## SrBi2O6 (P-31m)
HSE06 results
theoretical largest energy gap near the Fermi level: 2.922 eV
theoretical E_LUMO − E_HOMO: 2.922 eV
expt.: optical gap = 2.0 eV (diffuse reflectance)

## MnNi5Se8 (I-4m2)
BEEF-vdW results
density of states N(E) averaged over approximately E_F ± 0.4 eV: 0.615 states/eV per atom
near-E_F spin polarization: -18.02 %
highest spin moment of any atom: 1.986 μB

## Co5Ga4Ge (P4/mmm)
PBEsol results
remark: without LO-TO splitting
highest optical phonon frequency at Γ: 255 1/cm

## TiSn2S4Te2 (Cm)
rVV10 results
bulk modulus K: 33 GPa

## Pb5CdS6 (P-3m1)
PBEsol results
reciprocal of the direction-averaged inverse hole effective mass: 0.191 m₀
Voigt–Reuss–Hill shear modulus: 27.66 GPa
E_VRH: 72.48 GPa
second-order elastic constant C11: 95.51 GPa
second-order elastic constant C12: 46.05 GPa

## O1-NiO2 (P-3m1), Ta_Ni center, on 1 of 9 sublattice sites
r2SCAN+D3(BJ) results
remark: doubtful
lattice parameter c: 4.423 Å

## Hf2Mn3Ge (P6_3/mmc)
r2SCAN results
remark: doubtful: the cell is unstable against strain in DFT
bulk modulus K: 46 GPa

## Sc6ReO12 (R-3), neutral Sc vacancy, 38-atom cell, from the pure elements
r2SCAN results
remark: doubtful: the cell isn't fully relaxed
defect formation enthalpy ΔH_f: 10.53 eV

## Y2RhPt5 (Pbam), neutral V_Pt center (site 1 of 3), supercell of 32 atoms
r2SCAN results
density of states N(E) averaged over approximately E_F ± 0.4 eV: 0.739 states/eV per atom

## (110)-oriented TiRuO3 surface (P2_1/m), t_film = 10.8 Å
HSE06 results
mean distance to the closest neighbouring atom: 1.918 Å
film thickness measured between the outermost atomic centers: 10.25 Å
closest atom–atom distance: 1.813 Å

## AlN, Sb_Al center, on 1 of 36 sublattice sites
PET-OMat-S+D3(BJ) (machine-learned potential) results
substitution energy: 6.17 eV

## KTlS (P21/m), (100) surface, 16.7 Å film
LDA results
VBM depth below vacuum: 3.64 eV

## Ge4Bi3SbS4Te6 (Cm)
HSE06 results
remark: doubtful: it includes the strain energy of another functional's geometry
energy of mixing ΔE_mix (reference states: Ge2Bi2S2Te3 and Ge2Sb2S2Te3, both in space group R3m): -3.119 meV atom⁻¹

## Cu6SnO8 (Fm-3m), neutral Sn_Cu center, supercell of 30 atoms
r2SCAN+SOC results
density of states N(E) averaged over approximately E_F ± 0.4 eV: 0.430 states/eV per atom

## ZrPdIn5 (P4/mmm), Ni_Pd center, on 1 of 4 sublattice sites
PBEsol results
substitution energy: 0.69 eV

## (100)-oriented In5N2P2Sb surface (I-4m2), t_film = 5.9 Å
r2SCAN results
theoretical bandgap: 0.00 eV

## Nb3CN2 (Immm), neutral C-on-N antisite, 30-atom cell, from the pure elements
WC results
remark: doubtful: it includes the strain energy of another functional's geometry
defect formation enthalpy ΔH_f: 1.36 eV

## K2TiSnO6 (P4mm), Mn_Ti center, on 1 of 4 sublattice sites
r2SCAN+rVV10 results
remark: doubtful
density of states N(E) averaged over approximately E_F ± 0.4 eV: 0.441 states/eV per atom
near-E_F spin polarization: -34.09 %
total spin moment m_s of the cell: 4.594 μB

## LaPt4 (I4/mmm)
r2SCAN results
density of states N(E) averaged over approximately E_F ± 0.4 eV: 1.013 states/eV per atom
Voigt–Reuss–Hill shear modulus: 11.51 GPa
E_VRH: 33.70 GPa
second-order elastic constant C11: 220.9 GPa
second-order elastic constant C12: 153.9 GPa
second-order elastic constant C13: 127.7 GPa

## (110)-oriented V4Pt5Au surface (P4/mmm), t_film = 3.8 Å
HSE06 results
theoretical bandgap: 0.00 eV

## In2Ga3P5 (I-4m2), (100) surface, 5.9 Å film
HSE06 results
theoretical E_g (direct): 1.454 eV
expt.: Ga0.6In0.4P (alloy, F-43m): band gap = 1.85 eV (approximate; 30-35 nm film made by In ion implantation of GaP(111) and annealing)

## RuO2 (P42/mnm), neutral Ru vacancy, 24-atom cell
PBEsol results
density of states N(E) averaged over approximately E_F ± 0.4 eV: 0.544 states/eV per atom

## 2H-NbS2 (P6_3/mmc), Rh_Nb center, on 1 of 8 sublattice sites
rVV10 results
density of states N(E) averaged over approximately E_F ± 0.4 eV: 0.461 states/eV per atom

## SrCa5O6 (C2/m), (010) surface, 10.3 Å film
r2SCAN results
VBM depth below vacuum: 3.81 eV

## Zr2CoS4 (Cm), P_S center (site 4 of 4), 25% P doping
r2SCAN results
density of states N(E) averaged over approximately E_F ± 0.4 eV: 0.237 states/eV per atom
near-E_F spin polarization: -45.00 %
total spin moment m_s of the cell: 2.026 μB
highest spin moment of any atom: 1.885 μB

## Mg3MnO4 (Pmmm), F_O center (site 1 of 3), on 1 of 16 sublattice sites
WC+U results
remark: doubtful
total spin moment m_s of the cell: 0.000 μB
highest spin moment of any atom: 4.458 μB

## (10-10)-oriented LaRu2NiGa4 surface (R-3m), t_film = 3.6 Å
HSE12s results
density of states N(E) averaged over approximately E_F ± 0.2 eV: 0.324 states/eV per atom

## BaSrPd2Pb6 (Amm2)
HSE06 results
theoretical bandgap: 0.00 eV

## In6Al2Sb3P3As2 (Cm)
PET-OMAD-S+D3(BJ) (machine-learned potential) results
heat of formation: -0.08 eV atom⁻¹

## SnZnHg2S4 (P-42m)
r2SCAN results
volume: 25.9 Å³/atom

## Ni4Bi2Sb2As3P (P1)
r2SCAN results
average nearest-neighbor distance around P (CN = 3): 2.299 Å

## CoPt (P4/nmm), (101) surface, 10.0 Å film
HSE06 results
work function Φ: 4.70 eV